We ran HISS on Au substituting for Cu in stannite Cu2HgSnSe4 [I-42m] (1 in 8) and found that its calculated maximum gap around the Fermi energy is 0.690 eV and its calculated energy separation between the highest filled and lowest empty states is 0.690 eV. In the lab, undoped Cu2HgSnSe4 (tetragonal, I-42m) shows a band gap of 0.17 eV.
When a neutral Co vacancy defect (Vac_Co) in Al6CoCu [Pmmm] (32-atom simulation cell, with respect to the elemental phases) is calculated with MACE-MPA-0 (machine-learned potential), the E_f is 1.16 eV.